DFT results

Formula  Space group  Case  Theory  Remark  Isotropic component of the ¹⁷⁷Hf hyperfine tensor [MHz]  Axial hyperfine constant b of hafnium-177 with A∥ = a + 2b [MHz]
HfO4Si  I41/amd  Al incorporated on the Si sublattice (Al(Si)), charge 0, spin 1/2, about Cs symmetry, nucleus: Hf with 8 O at 2.09 to 2.35 Å, 2.35 Å from the atom with the most spin  DD-PBE0 on HSE06 geometries  a lower, rearranged state exists; the isotropic part lacks core polarization  -10.0  -0.52
monoclinic HfO2  -  vacancy–F defect pair (v(O)–F(O)), charge -2, spin 1/2, on the O site with 4 Hf at a mean 2.20 Å and the O site with 3 Hf at a mean 2.08 Å, about C1 symmetry, nucleus: Hf with 6 O at 2.13 to 2.32 Å, 3.17 Å from the atom with the most spin  HSE  hardly checked against measurements for such a metal; the orbital term is left out, and may be large; the isotropic part lacks core polarization  87.8  7.60
HfO4Zr  Pc  Cu incorporated on the Hf sublattice (Cu(Hf)), polar orthorhombic phase, Hf and Zr in alternate (001) planes, charge +2, spin 3/2, about C1 symmetry, nucleus: Hf with 7 O at 2.04 to 2.21 Å, 3.64 Å from the atom with the most spin  HSE  hardly checked against measurements for such a metal; a lower, rearranged state exists; the isotropic part lacks core polarization  -9.14  0.20